Relaxed structures from a DFT study of the reaction Si3H8* → SiH3SiHSiH3* + H* on Ru/Si-terminated CsCl-type RuSi(110) precovered with 2.1 tmm per nm²

They can include metastable forms and reference structures, such as a clean host or a free molecule. Learned potentials proposed many of the starting structures, and made any amorphous part.

A slab (C8H12Ru32Si32), relaxed in rev-vdW-DF2 with the first 32 atoms held:
84
Lattice="10.1525 0 0 -3.3842 9.5719 0 0 0 25" pbc="T T F"
Ru 0.846 1.196 6
Si 3.384 1.196 6
Ru 5.922 1.196 6
Si 8.46 1.196 6
Si 0 3.59 6
Ru 2.538 3.59 6
Si 5.076 3.59 6
Ru 7.614 3.59 6
Ru -0.846 5.982 6
Si 1.692 5.982 6
Ru 4.23 5.982 6
Si 6.768 5.982 6
Si -1.692 8.375 6
Ru 0.846 8.375 6
Si 3.384 8.375 6
Ru 5.922 8.375 6
Si 0 0 8.072
Ru 2.538 0 8.072
Si 5.076 0 8.072
Ru 7.614 0 8.072
Ru -0.846 2.393 8.072
Si 1.692 2.393 8.072
Ru 4.23 2.393 8.072
Si 6.768 2.393 8.072
Si -1.692 4.786 8.072
Ru 0.846 4.786 8.072
Si 3.384 4.786 8.072
Ru 5.922 4.786 8.072
Ru -2.538 7.179 8.072
Si 0 7.179 8.072
Ru 2.538 7.179 8.072
Si 5.076 7.179 8.072
Ru 0.875 1.18 10.099
Ru 5.9 1.224 10.082
Ru 2.562 3.566 10.099
Ru 7.589 3.611 10.099
Ru -0.877 5.997 10.099
Ru 4.252 5.953 10.082
Ru 0.812 8.386 10.083
Ru 5.955 8.363 10.082
Si 3.399 1.185 10.231
Si 8.463 1.199 10.162
Si -0.001 3.588 10.174
Si 5.075 3.588 10.213
Si 1.689 5.978 10.161
Si 6.752 5.992 10.23
Si -1.693 8.374 10.213
Si 3.384 8.375 10.164
Ru 7.627 0.018 12.08
Ru -0.847 2.392 12.117
Ru 0.844 4.785 12.117
Ru 2.524 7.157 12.08
Ru 2.537 0.012 12.215
Si 1.651 2.421 12.2
Ru 4.217 2.387 12.215
Si 6.764 2.392 12.231
Si -1.652 4.756 12.199
Si 3.387 4.783 12.231
Ru 5.934 4.789 12.215
Si -0.004 7.181 12.231
Ru 7.613 7.165 12.215
Si -3.383 9.568 12.231
Si 4.991 7.235 12.54
Si 1.773 9.511 12.536
C 2.659 0.169 14.467
C 3.941 0.799 14.539
C 4.111 2.217 14.467
C 6.046 4.955 14.466
C 6.212 6.374 14.541
C 7.492 7.007 14.467
C 5.005 7.225 14.515
C 1.762 9.517 14.511
H 1.809 0.784 14.78
H 3.249 2.815 14.782
H 6.91 4.359 14.779
H -1.809 6.393 14.78
H 6.047 0.421 14.916
H 5.065 2.577 14.854
H 5.093 4.592 14.853
H 4.106 6.745 14.92
H -2.638 8.026 14.855
H 5.152 8.232 14.921
H 1.611 8.509 14.915
H -0.749 8.722 14.854
